Computed values

## ordered PtSe1.25S0.75, 2D sheet
SevenNet-l3i5 (machine-learned potential) results
formation enthalpy: -0.4 eV per atom

## AlIn2Ga2P5 (space group I-4m2)
PBE results
second-order elastic constant C33: 108.6 GPa
second-order elastic constant C44: 51.14 GPa
frequency of the highest optical mode at Γ in the computed cell: 422.2 cm^-1
In3Ga2P5–Al3Ga2P5 mixing energy (I-4m2 endmembers as reference): 7.739 meV per atom

## ordered Cd0.25Zn0.75O (space group P3m1, trigonal), neutral point defect V_Zn (site 1 of 3), 32-atom cell, μi = μi(pure element)
PBEsol results
formation energy: 5.7 eV

## Pd (space group Fm-3m), (111) surface, 4.5 Å film
MEAM (force field) results
surface energy σ: 1.4 J/m²
expt.: Pd (fcc, Fm-3m): mean surface energy 2.1 J/m²

## Al2B4P5N (space group Cm, monoclinic)
PBEsol+D3 results
remark: doubtful: it includes the strain energy of another functional's geometry
formation enthalpy: -0.5 eV per atom

## YCu2Er (space group Fm-3m), Li substituting for Cu, 1 in 16
PBEsol results
cell length a: 6.849 Å
average bond length at the dopant site (8 nearest neighbors): 3.036 Å
change in cell volume per atom: 1.068 %

## FeNiB2(100) slab (space group Pmn21, orthorhombic), d_slab = 7.7 Å
LDA results
remark: doubtful
electron work function: 5.3 eV

## Ca2PbO4(010) slab (space group Pbam, orthorhombic), d_slab = 14.9 Å
PBE+D3 results
ionization energy: 4.9 eV

## LaScTa2O8 (space group P1), N substituting for O (site 3 of 8), 1 in 16
PBEsol results
substitutional energy: 5.1 eV

## ordered PbS0.5Se0.5 (space group P4/nmm, tetragonal)
TPSS results
remark: doubtful: it includes the strain energy of another functional's geometry
formation enthalpy: -0.6 eV per atom

## Pb3SnS4 (space group P4/mmm, tetragonal), neutral point defect S_Sn, 32-atom supercell
PBE results
average outward displacement of the defect's nearest neighbors: 0.284 Å
largest host-atom relaxation distance: 0.338 Å

## AgSn2 (space group Fm-3m, cubic), point defect Al_Sn, 1/16 substitution
PBEsol results
remark: doubtful
mean density of states in a window of roughly ±0.4 eV centred on EF: 0.473 states/eV per atom

## SnSi2C3 (space group Cm, monoclinic), point defect Ga_Si (site 1 of 4), 1/8 substitution
PBE results
substitutional energy: 1.8 eV

## ScNbO4 (space group Pmc21, orthorhombic), point defect Zr_Nb, 1/4 substitution
PET-OMat-S (machine-learned potential) results
substitutional energy: -0.7 eV

## WO2 (space group R3m, rhombohedral), 2D sheet, 2 ML
HSE06@PBE results
theoretical min. direct gap: 2.446 eV

## ordered CsMgBr1.5I1.5 (space group P-6m2, hexagonal)
PBEsol results
theoretical max. energy gap near EF: 3.484 eV
theoretical highest occupied to lowest unoccupied eigenvalue gap: 3.484 eV

## SnSSe (space group P3m1, trigonal), point defect Cl_Se, -1.2% biaxial strain in the (0001) plane, 1/9 doping
LDA results
remark: doubtful: it includes the strain energy of another functional's geometry
substitutional energy: -1.1 eV

## Ta2NbTe6(010) slab (space group C2/m, monoclinic), d_slab = 7.2 Å
PBEsol results
mean distance to the closest neighbouring atom: 2.637 Å
extent of the slab's atomic coordinates along the surface normal: 6.370 Å
minimum distance between any two atoms: 2.582 Å

## In3Ga3Se5Te (space group Cm, monoclinic), 2D sheet, number of layers: 1
r²SCAN+D3(BJ) results
mean distance to the closest neighbouring atom: 2.522 Å
distance between the outermost atomic planes: 5.298 Å
cell length a: 3.936 Å
b-axis length: 20.42 Å

## WGeSi(001) slab (space group Cmcm, orthorhombic), d_slab = 6.9 Å
LDA results
surface energy σ: 2.2 J/m²

## YRh2Ge2 (space group I4/mmm), (100) surface, 6.1 Å film
r2SCAN results
mean density of states in a window of roughly ±0.2 eV centred on EF: 0.548 states/eV per atom

## Ru11Rh (space group Amm2), neutral Ru vacancy (site 7 of 8), 36-atom cell
PBEsol results
mean density of states in a window of roughly ±0.4 eV centred on EF: 0.875 states/eV per atom

## ordered Cd0.5Zn0.5S(11-20) slab (space group R3m, rhombohedral), d_slab = 6.0 Å
PBEsol+D3(BJ) results
remark: doubtful: it includes the strain energy of another functional's geometry
surface energy σ: 0.7 J/m²

## AgTaO3(11-20) slab (space group R-3c, rhombohedral), d_slab = 8.2 Å
PBEsol results
theoretical min. direct gap: 1.856 eV